Simulation summary

crystal & space group & system & functional & electronic DOS in a window of about ±0.2 eV centered on the Fermi energy [states/eV per atom] \\
\hline
WAs$_2$ (tungsten arsenide) & Cmc2$_1$, No. 36 & (010) slab, 5.9 Å thick film & DFT-LDA & 0.773 \\